Pd3Ag(0001) in #194, 9.1 Å slab; EAM (force field); surface energy γ: 1.35 J m-2
TaO2(001) in #14, 5.1 Å slab; HSE06 (remark: doubtful: it includes the strain energy of another functional's geometry); surface energy γ: 0.97 J m-2
Ba2Sn3O8(110) in #12, 17.1 Å slab; HSE06; surface energy γ: 0.80 J m-2
Ag2AlBO4(100) in #82, 7.2 Å slab; optPBE-vdW (remark: doubtful: it includes the strain energy of another functional's geometry); surface energy γ: 1.47 J m-2
Be6NiZn(11-20) in #166, 3.7 Å slab; HSE06 (remark: doubtful: it includes the strain energy of another functional's geometry); surface energy γ: 1.73 J m-2
Au2Ag in I4/mmm, (001) surface, 6.1 Å film; EAM (force field); surface energy γ: 1.32 J m-2
Au4Cu5Zn(010) in #12, 7.7 Å slab; GAM (remark: doubtful: it includes the strain energy of another functional's geometry); surface energy γ: 0.98 J m-2
Cu2ZrTe3(001) in #12, 21.4 Å slab; r2SCAN; surface energy γ: 0.34 J m-2
Ra2PdO3(001) in #71, 13.5 Å slab; HSE06; surface energy γ: 0.35 J m-2
MgCd2SSe2(11-20) in #156, 3.9 Å slab; HSE06 (remark: doubtful: it includes the strain energy of another functional's geometry); surface energy γ: 0.26 J m-2
Hf4MoGe3(101) in #140, 7.0 Å slab; PBEsol; surface energy γ: 2.06 J m-2
AgCu3(110) in #123, 5.7 Å slab; BEEF-vdW (remark: doubtful: it includes the strain energy of another functional's geometry); surface energy γ: 1.11 J m-2
CoPt2Cu(11-20) in #160, 4.0 Å slab; EAM (force field); surface energy γ: 2.48 J m-2
Ti3WRu4(11-20) in #166, 10.8 Å slab; HSE12s (remark: doubtful: it includes the strain energy of another functional's geometry); surface energy γ: 2.56 J m-2
BaSnS3(010) in #62, 7.9 Å slab; N12 (remark: doubtful: it includes the strain energy of another functional's geometry); surface energy γ: 0.28 J m-2
RbAu2PSe4(010) in #23, 12.0 Å slab; HSE06; surface energy γ: 0.07 J m-2